With r2SCAN+rVV10, we obtain for the reaction O-H* + Ru(EtCp)2 → O-Ru(EtCp)* + EtCpH (Ru(EtCp)2 = bis(ethylcyclopentadienyl)ruthenium) at a full inhibitor layer of dichlorodimethylsilane (bound by SiMe2Cl2 + H* → SiC2H6Cl* + HCl; 2.8 per nm²), less one molecule per cell, on a-SiO₂ slab with 4.1 surface OH per nm² (1.45 nm² surface unit cell) (remark: one patch of a glass that a learned potential made; the slab has a lower form) a Bader charge of the reacting O atom at the transition state of -1.56 e, a Bader charge of the reacting H atom at the transition state of 0.24 e, a Bader charge of the reacting Ru atom at the transition state of 0.79 e and a Bader charge of the reacting C atom at the transition state of -0.13 e.